Computed values

## K2SbF5 (space group Cmcm), (001) surface, ending in 2 F over K2SbF, from the bulk band edges
HSE06 results
EA: 1.28 eV

## Ti₅C₄N (space group #166), (10-11) slab, a half layer of N termination above Ti
r²SCAN results
work function: 3.91 eV

## stannite copper zinc germanium sulfide (space group #121), (001) slab, a half layer of Cu termination above 2 S
r²SCAN results
outward relaxation of surface Cu atoms relative to the slab center: -0.98 angstrom

## ordered CdSe₀.₅S₀.₅ (space group #156), (11-20) slab, Cd₂SeS termination above Cd₂SeS
r²SCAN+rVV10 results
half the trace of the surface stress tensor (tensile positive): 0.3 N/m